Task: estimate the r2SCAN meta-GGA result for Ge3 Si1 (P-4m2, no. 115).
Answer: shear modulus 59.5 GPa, Young's modulus 142 GPa, Poisson ratio 0.20, density 4.63 g/cm³, hydrostatic bulk modulus 77.9 GPa and universal anisotropy index 0.28

Q: What does r²SCAN+rVV10 give for uranium nitride bromide (UNBr) (P4/nmm, no. 129)?
A: The shear modulus is 37.7 GPa, the Young's modulus is 90.3 GPa, the Poisson ratio is 0.20, the density is 9.21 g/cm³, the hydrostatic bulk modulus is 26.7 GPa and the universal anisotropy index is 6.3.

Task: estimate the r2SCAN meta-GGA result for CuSeO4·H2O (P-1, no. 2).
Answer: shear modulus 25.8 GPa, Young's modulus 64.0 GPa, Poisson ratio 0.24, density 3.86 g/cm³, hydrostatic bulk modulus 35.0 GPa and universal anisotropy index 1.7

Task: estimate the r2SCAN meta-GGA result for ScNiZn (Cmcm).
Answer: shear modulus 52.3 GPa, Young's modulus 136 GPa, Poisson ratio 0.30, density 6.13 g/cm³, hydrostatic bulk modulus 115 GPa and universal anisotropy index 0.37

Task: estimate the r2SCAN meta-GGA result for Cu1 Hf1 La1 (P4/nmm, no. 129).
Answer: shear modulus 29.1 GPa, Young's modulus 75.7 GPa, Poisson ratio 0.30, density 9.15 g/cm³, hydrostatic bulk modulus 62.9 GPa and universal anisotropy index 0.45

Task: estimate the r²SCAN+rVV10 result for As1 Ge1 S1 (Pnna, no. 52).
Answer: shear modulus 18.1 GPa, Young's modulus 44.8 GPa, Poisson ratio 0.24, density 4.12 g/cm³, hydrostatic bulk modulus 22.5 GPa and universal anisotropy index 3.1

Task: estimate the r2SCAN meta-GGA result for Zr2Ni2Au (P4/mbm).
Answer: shear modulus 66.6 GPa, Young's modulus 176 GPa, Poisson ratio 0.32, density 10.2 g/cm³, hydrostatic bulk modulus 161 GPa and universal anisotropy index 0.09

Task: estimate the r2SCAN meta-GGA result for Au1 Pd5 Y2 (I4/mmm, no. 139).
Answer: shear modulus 63.9 GPa, Young's modulus 166 GPa, Poisson ratio 0.30, density 10.8 g/cm³, hydrostatic bulk modulus 138 GPa and universal anisotropy index 0.16

Q: What does r2SCAN meta-GGA give for Ca6 Ga5 Mg1 (Cmmm, no. 65)?
A: The shear modulus is 22.6 GPa, the Young's modulus is 56.8 GPa, the Poisson ratio is 0.26, the density is 3.38 g/cm³, the hydrostatic bulk modulus is 38.6 GPa and the universal anisotropy index is 2.3.

Task: estimate the r2SCAN meta-GGA result for Hf2AlSi (Amm2).
Answer: shear modulus 80.1 GPa, Young's modulus 202 GPa, Poisson ratio 0.26, density 9.52 g/cm³, hydrostatic bulk modulus 138 GPa and universal anisotropy index 1.1

Task: estimate the r2SCAN meta-GGA result for Cu1 Ni2 Rh1 Sc4 (R-3m, no. 166).
Answer: shear modulus 52.0 GPa, Young's modulus 136 GPa, Poisson ratio 0.31, density 5.94 g/cm³, hydrostatic bulk modulus 117 GPa and universal anisotropy index 0.00

Task: estimate the r2SCAN meta-GGA result for Ga2 O1 Sc4 (P2_1/m, no. 11).
Answer: shear modulus 39.7 GPa, Young's modulus 101 GPa, Poisson ratio 0.28, density 4.11 g/cm³, hydrostatic bulk modulus 75.5 GPa and universal anisotropy index 2.1